{"formula": "Cd8S5Te3", "sg": "Cm", "case": "neutral S vacancy (site 4 of 5), 32-atom cell", "xc": "OFR2", "computed largest gap near E_F [eV]": 0.560, "computed E_LUMO − E_HOMO [eV]": 0.560}